Computed values

Hf2ZrS4Te2 (P3m1, No. 156), neutral Hf-on-Zr antisite defect (HfZr), 36-atom cell, from the pure elements | r2SCAN+D3(BJ) | formation energy: 0.11 eV
MgZr2Pd9 (P4/mmm, No. 123), neutral Zr vacancy (VZr), 24-atom cell, from the pure elements | r2SCAN | formation energy: 5.20 eV
SrScPt2Zn (I-4m2, No. 119), neutral Pt self-interstitial (Pt_i), 25-atom cell, from the pure elements | r2SCAN | formation energy: 0.99 eV
Pb8Sn2S5Se5 (P-1, No. 2), neutral S-on-Se antisite defect (SSe) (site 1 of 3), 40-atom cell, from the pure elements | r2SCAN | formation energy: -0.01 eV
Cs2RbK2CuSb2 (R-3m, No. 166), neutral Cs-on-K antisite defect (CsK), 32-atom cell, from the pure elements | PBEsol | formation energy: 0.14 eV
HfMoSi4 (P4/mmm, No. 123), neutral Si vacancy (VSi) (9-fold site), 24-atom cell, from the pure elements | LAK (remark: doubtful: it includes the strain energy of another functional's geometry) | formation energy: 1.79 eV
Pt3Cu2Al3 (P4mm, No. 99), neutral Pt-on-Al antisite defect (PtAl) (next to 6 Al, 4 Cu and 2 Pt), 32-atom cell, from the pure elements | r2SCAN+SOC (remark: doubtful: it includes the strain energy of another functional's geometry) | formation energy: -0.96 eV
Y4Bi3 (I-43d, No. 220), neutral Bi self-interstitial (Bi_i), 28-atom cell, Y-rich | LAK (remark: doubtful: it includes the strain energy of another functional's geometry) | formation energy: 5.91 eV
MgPtAs (F-43m), neutral Mg vacancy, 48-atom cell, from the pure elements | PBEsol (remark: doubtful) | formation energy: 1.05 eV
ordered In0.375Ga0.625P (Amm2, No. 38), neutral Li interstitial (Li_i), 32-atom cell, from the pure elements | r2SCAN | formation energy: 0.64 eV
Rb2NaLiTe2 (P-4m2, No. 115), neutral Te vacancy (VTe), 24-atom cell, from the pure elements | SevenNet-l3i5 (machine-learned potential) | formation energy: 2.01 eV
Cd7ZnSe8 (Cm), neutral Se vacancy (site 2 of 8), 32-atom cell, from the pure elements | rev-vdW-DF2 (remark: doubtful: it includes the strain energy of another functional's geometry) | formation energy: 2.35 eV
SrIrCuZn (R3m), neutral Cu-on-Zn antisite, 32-atom cell, from the pure elements | MACE-MPA-0 (machine-learned potential) | formation energy: 0.53 eV
Cd6S5Se (Pmmm, No. 47), neutral Cd vacancy (VCd) (site 3 of 4), 24-atom cell, from the pure elements | SevenNet-0 (machine-learned potential) | formation energy: 1.77 eV
LaYBC2 (I4mm), neutral La-on-Y antisite, 25-atom cell, from the pure elements | HSE06 (remark: doubtful: it includes the strain energy of another functional's geometry) | formation energy: 0.09 eV
Tl2SiSe3 (P-1, No. 2), neutral Se vacancy (VSe) (site 1 of 3), 36-atom cell, from the pure elements | r2SCAN | formation energy: 2.15 eV
Sr2ZnGeN (P-1, No. 2), neutral Ge vacancy (VGe), 30-atom cell, from the pure elements | PET-MAD-S 1.6 (machine-learned potential) | formation energy: 0.34 eV
MgZn6Se5Te2 (R3m, No. 160), neutral Te vacancy (VTe) (next to 4 Zn), 42-atom cell, from the pure elements | BEEF-vdW (remark: doubtful: it includes the strain energy of another functional's geometry) | formation energy: 1.92 eV
CaZnGe (P6_3/mmc, No. 194), neutral Ca vacancy (VCa), 24-atom cell, from the pure elements | PBEsol | formation energy: 3.23 eV
TaWMo2N4 (C2, No. 5), neutral Ta-on-Mo antisite defect (TaMo) (site 2 of 2), 24-atom cell, from the pure elements | r2SCAN | formation energy: -1.92 eV
TaMo2 (I4/mmm), neutral Ta vacancy, 27-atom cell, Ta-rich | optB88-vdW (remark: doubtful: it includes the strain energy of another functional's geometry) | formation energy: 4.26 eV
europium stannate pyrochlore, neutral O vacancy (VO) (next to 4 Eu), 44-atom cell, from the pure elements | r2SCAN | formation energy: 3.70 eV
Ba2MgPd4In3 (P-4m2, No. 115), neutral Mg-on-Pd antisite defect (MgPd) (site 1 of 3), 30-atom cell, from the pure elements | PBEsol | formation energy: 0.99 eV
ordered SnS1.5Te0.5, neutral Te vacancy (VTe) in a sheet, 36-atom cell, from the pure elements | r2SCAN | formation energy: 1.46 eV